Compound & Symmetry & Case & Method & Remark & Result \\
\hline
HfSiO4 & I41/amd & W on Si's site & r²SCAN & - & distance from the W atom to its nearest neighbour, O (charge +2) 1.76 Å; displacement of the W atom from the lattice site (charge +2) 0.00 Å; distance from the W atom to its nearest neighbour, O (charge +1) 1.81 Å; displacement of the W atom from the lattice site (charge +1) 0.00 Å; distance from the W atom to its nearest neighbour, O (charge 0) 1.85 Å; displacement of the W atom from the lattice site (charge 0) 0.04 Å \\
alpha-NbO2 & - & W_i center & DD-RSH-CAM & this charge state isn't settled & distance from the W atom to its nearest neighbour, O (charge +4) 2.08 Å; distance from the W atom to its nearest neighbour, O (charge +2) 2.08 Å; distance from the W atom to its nearest neighbour, O (charge 0) 2.08 Å \\